DFT results

[ωB97X-D3(BJ)] gaseous TiH(iPr)3⁺, doublet, rearranged, cation of: hydridotriisopropyltitanium: Hirshfeld charge on the Ti atom = 0.38 e, Hirshfeld spin population on the Ti atom = 0.93